Within r²SCAN on HSE06 geometries, a vacancy of Ga in zinc-blende GaP [F-43m] (charge 0, spin 3/2, about Td symmetry, nucleus: Ga with 4 P at 2.36 Å, 5.95 Å from the atom with the most spin, mean of 12 alike) is found to have a spin-up minus spin-down electron count in the atom's Voronoi cell of 0.000 electrons. Interstitial vanadium (V, which isn't a vacancy) in diamond cubic Si [Fd-3m] (charge 0, spin 5/2, about Td symmetry, nucleus: Si with 4 Si at 2.31 to 2.35 Å, 4.8 Å from the atom with the most spin, mean of 4 alike) was studied in DD-PBE0 on HSE06 geometries (remark: the ground state is unsure), where its spin-up minus spin-down electron count in the atom's Voronoi cell equals 0.024 electrons. The fluorine interstitial adjacent to a fluorine-on-oxygen substitution (F_i–F_O) in monoclinic HfO2 (charge +1, spin 1/2, on the O site with 3 Hf at a mean 2.08 Å, about C1 symmetry, nucleus: Hf with 7 O at 2.04 to 2.24 Å, 4.24 Å from the atom with the most spin) was studied in DD-PBE0 on HSE06 geometries (remark: a lower, rearranged state exists), where its spin-up minus spin-down electron count in the atom's Voronoi cell equals 0.006 electrons. Within r²SCAN on HSE06 geometries, the oxygen interstitial adjacent to a chlorine-on-carbon substitution (O_i–Cl_C) in 4H-CSi (4H polytype, charge 0, spin 1/2, on the quasi-cubic site of C, about Cs symmetry, nucleus: Si with 3 C at 1.85 Å, 1 Cl at 2.21 Å and 2 Si at 2.59 Å, with the most spin) is found to have a spin-up minus spin-down electron count in the atom's Voronoi cell of 0.337 electrons. Within r²SCAN on HSE06 geometries, F on O's site next to Sn on Si's site in alpha-quartz SiO2 [P3221] (charge 0, spin 1/2, about C1 symmetry, nucleus: Si with 4 O at 1.59 to 1.62 Å, 3.31 Å from the atom with the most spin) is found to have a spin-up minus spin-down electron count in the atom's Voronoi cell of 0.005 electrons. A silicon vacancy defect (Vac_Si) in β-N4Si3 (charge 0, spin 1, about Cs symmetry, nucleus: Si with 4 N at 1.70 to 1.74 Å, 1.7 Å from the atom with the most spin, mean of 2 alike) was studied in hybrid DFT (HSE06), where its spin-up minus spin-down electron count in the atom's Voronoi cell equals 0.006 electrons, its s-projected spin magnetization within the atom's PAW sphere equals -0.004 electrons, its atomic p spin population ρp (PAW sphere) equals -0.007 electrons and its d-orbital spin population in the atom's PAW sphere equals 0.009 electrons.